First-principles data

r2SCAN run on TiVPdSb3 (R3c, no. 161) finished: density = 7.30 g/cm³, cohesive energy = 3.86 eV/atom, states at Fermi level = 0.60 per eV per atom
r2SCAN run on Li5GaO4 (Pmmn, no. 59) finished: density = 2.94 g/cm³, cohesive energy = 4.30 eV/atom
PBE run on Y3InN (Pm-3m, no. 221) finished: density = 5.86 g/cm³, cohesive energy = 5.06 eV/atom, states at Fermi level = 0.41 per eV per atom
r2SCAN run on LiIn2F7 (Cmme, no. 67) finished: density = 3.83 g/cm³, energy above competing phases = 29 meV/atom, cohesive energy = 4.11 eV/atom
PBE run on Li2ZrS3 (C2/c) finished: density = 3.11 g/cm³, energy above competing phases = 17 meV/atom, cohesive energy = 4.60 eV/atom
r2SCAN run on CuMo2O7 (P-1, no. 2) finished: density = 5.01 g/cm³, energy above competing phases = 56 meV/atom, cohesive energy = 5.27 eV/atom
r²SCAN+U run on Ti2VF9 (P2/m, no. 10) finished: density = 2.68 g/cm³, energy above competing phases = 14 meV/atom
PBE run on MgMnGe (P4/nmm, no. 129) finished: density = 5.15 g/cm³, energy above competing phases = -1 meV/atom, cohesive energy = 3.23 eV/atom, states at Fermi level = 0.37 per eV per atom
r2SCAN run on MnN (F-43m, no. 216) finished: density = 5.22 g/cm³, cohesive energy = 4.45 eV/atom, states at Fermi level = 0.695 per eV per atom
PBE run on K2ZnO2 (I4/mmm) finished: density = 2.77 g/cm³, cohesive energy = 3.14 eV/atom; vs experiment: K2ZnO2 (orthorhombic, Ibam): density 3.36 g/cm³
HSE06 run on Rb2PtAs2 (Cmcm, no. 63) finished: density = 5.63 g/cm³, energy above competing phases = 240 meV/atom
r²SCAN+rVV10 run on Y2Th6C (I4/mmm) finished: density = 9.87 g/cm³, energy above competing phases = 127 meV/atom, cohesive energy = 6.07 eV/atom, states at Fermi level = 1.41 per eV per atom